Si/Ti-terminated (131) surface of C54-type TiSi₂ with an adsorbed CH layer (lattice constants a < b < c), simulation cell of 1.11 nm² in the surface plane | r²SCAN+rVV10//rev-vdW-DF2 (remark: not checked against measurements) | mean formation energy per adsorbate (0.9 per nm², against CH4(g) and H2(g)) 0.78 eV | mean formation energy per adsorbate (3.6 per nm², against CH4(g) and H2(g)) 0.87 eV | mean formation energy per adsorbate (5.4 per nm², against CH4(g) and H2(g)) 0.97 eV | mean formation energy per adsorbate (7.2 per nm², against CH4(g) and H2(g)) 1.03 eV | mean formation energy per adsorbate (9.0 per nm², against CH4(g) and H2(g)) 1.16 eV
the gas-phase dissociation B(SiH3)Cl2⁻ → BCl2⁻ + SiH3 | ωB97M-V//ωB97X-D3(BJ) (remark: not checked against measurements) | dissociation energy at 0 K 3.07 eV
gas-phase dissociation Hthd → (CH3)3CC(OH)CHCO + tBu, parent molecule: 2,2,6,6-tetramethyl-3,5-heptanedione (enol) | PBE0-D3(BJ)//ωB97X-D3(BJ) (remark: not checked against measurements) | bond dissociation energy at 0 K 3.41 eV
adsorbed C₆H₆ on Si-terminated tetragonal MoSi₂(112) | detailed balance with unit sticking on rev-vdW-DF2 (remark: this method missed its lab check on binding energies) | log10 of the desorption rate constant in s⁻¹ (200 °C) 8.4 | log10 of the desorption rate constant in s⁻¹ (300 °C) 9.9 | log10 of the desorption rate constant in s⁻¹ (400 °C) 10.9
cyclo[CH₂CH₂CH₂CH₂CH₂CH]* → cyclo[CH₂CH₂CH₂CH₂CHCH]* + H* on Mo(110) | r²SCAN+rVV10//rev-vdW-DF2 (remark: the same calculation in rev-vdW-DF2 missed its lab check) | activation barrier from the adsorbed reactant 0.17 eV
monoclinic (P21/c) Hf0.5Zr0.5O2 with Gd on 6.25% of the cation sites and compensating vacancies on 1.56% of the O sites, clamped to the polar phase's (001) plane at -2% biaxial strain, in its own lowest orientation, one quasi-random Hf15Zr15Gd2O63 cell | DFT (PBEsol) (remark: not checked against measurements) | shortest edge of the pseudocubic cell 4.951 Å | middle edge of the pseudocubic cell 5.154 Å | longest edge of the pseudocubic cell 5.397 Å
non-crystalline In–Ga–Zn oxide with [In]:[Ga]:[Zn] = 5:1:3, O atom (bonded to 2 In and 2 Zn; 3.95 Å from the defect) at interstitial H (charge -1; as a hydroxyl; nearest metals Ga at 2.4 Å, Ga at 2.5 Å, In at 2.6 Å, Zn at 3.0 Å and In at 3.1 Å) | HSE06 on r²SCAN geometries (remark: such values missed their lab check; a learned potential made the glass; it may ionize in a larger cell; metals trap two of the electrons, and in HSE06 such forms are almost never as stable as charge +1; includes a lasting rearrangement of the glass) | quadrupole coupling C_Q of ¹⁷O -2.56 MHz
amorphous SiO2 with 4.1 F per nm², etch step (*O)2SiF2 + FNO(g) → (*O)SiF3 + *ONO (FNO breaking the Si-O back bond), at the Si that starts bonded to F at 1.56, F at 1.58, O at 1.60 and O at 1.61 Å, whose 1.61 Å bond breaks, 1.45 nm² cell | transition-state theory on HSE06-D3(BJ)//r²SCAN+rVV10 (remark: r2SCAN+rVV10 missed its lab check on barriers; a lower path may exist; one patch of a glass that a learned potential made; one site of one small amorphous model; the surface is metastable, as it has a lower form) | log10 of the rate of crossing the barrier in s⁻¹ (from the gas at 1 Torr, per free site, 25 °C) -3.6 | log10 of the rate of crossing the barrier in s⁻¹ (from the gas at 1 Torr, per free site, 250 °C) -1.6 | log10 of the rate of crossing the barrier in s⁻¹ (from the gas at 1 Torr, per free site, 600 °C) -0.3 | log10 of the rate constant of crossing the barrier in s⁻¹ (from the adsorbed state, 25 °C) 3.1 | log10 of the rate constant of crossing the barrier in s⁻¹ (from the adsorbed state, 250 °C) 6.4 | log10 of the rate constant of crossing the barrier in s⁻¹ (from the adsorbed state, 600 °C) 8.2